First-principles data

HSE06 run on Zn3SeTe2 [P3m1] finished: calculated minimum vertical band gap = 1.778 eV